DFT results

Q: What does r²SCAN+rVV10 give for a slab model of the antipolar orthorhombic Pbca Hf0.5Zr0.5O2 (010) surface (free-standing, 6 cation layers) (orientation given for a 10.0 Å × 5.2 Å × 5.1 Å cell, alternating hafnium and zirconium planes, biaxial strain ε = +3%, bare surfaces) (remark: not checked against measurements)?
A: The energy of the corresponding bulk at the same strain with respect to unstrained monoclinic (P21/c) bulk is 99.4 meV per cation.

Task: estimate the HSE06 on r²SCAN+rVV10 geometries result for a slab model of the tetragonal ZrO2 (112) surface (P42/nmc, free-standing, 8 cation layers) (Miller indices referred to a 3.6 × 3.6 × 5.2 Å cell, under +3% biaxial strain, clean surfaces) (remark: not checked against measurements).
Answer: energy of the corresponding bulk at the same strain with respect to unstrained monoclinic (P21/c) bulk 143.7 meV per cation

Q: What does r²SCAN+rVV10 give for a free-standing (011) film of 5 cation layers cut from polar orthorhombic (Pmn21) HfO2 (indexed on a 3.4 × 5.1 × 3.8 Å cell, at +1.5% biaxial strain, bare) (remark: not checked against measurements)?
A: The energy of the corresponding bulk at the same strain with respect to unstrained monoclinic (P21/c) bulk is 125.2 meV per cation and the vacuum level of the positively polarized surface relative to the negatively polarized surface is 0.00 eV.